Simulation summary

a t-HfO2 (100) slab in vacuum (P42/nmc, 8 cation layers) (Miller indices referred to a 3.6 × 3.6 × 5.2 Å cell, NH substituted for O, 3 per 37 Å² surface cell on each side) was studied in HSE06 on r2SCAN+rVV10 geometries (remark: not checked against measurements; it may have no barrier to the lower form; sensitive to the arrangement of H; only metastable), where its unsigned vacuum potential jump ΔV_vac between opposite faces equals 0.01 eV. Within r2SCAN+rVV10, a free-standing (100) film of 6 cation layers cut from antipolar orthorhombic (Pbca) Hf0.5Zr0.5O2 (indexed on a 10.0 × 5.2 × 5.1 Å cell, Hf and Zr in alternate planes, with 2 H2O taken up on each face per 27 Å² cell) (remark: not checked against measurements; sensitive to the arrangement of H) is found to have an unsigned vacuum potential jump ΔV_vac between opposite faces of 0.00 eV and a ΔIP vs. bare film (bulk VBM reference, mean of both surfaces) of -0.50 eV. a t-ZrO2 (101) slab in vacuum (P42/nmc, 2 cation layers) (indexed with a = 3.6 Å, b = 3.6 Å, c = 5.2 Å, coverage of 4 H2O per 45 Å² on each surface) was studied in LDA on r2SCAN+rVV10 geometries (remark: not checked against measurements; sensitive to the arrangement of H), where its unsigned vacuum potential jump ΔV_vac between opposite faces equals 0.00 eV.